Crystal  System  Functional  Entropy minus the summed entropies of the isolated reactants, all at 1 bar and 298 K [J/(mol K)]  Σq_Hirshfeld (atoms of reactant 1) [e]
pre-reaction complex of the gas-phase insertion CuCl + SiHCl → Cu(SiHCl2)  calculated as a singlet  ωB97X-D3(BJ)  -142.4  -0.18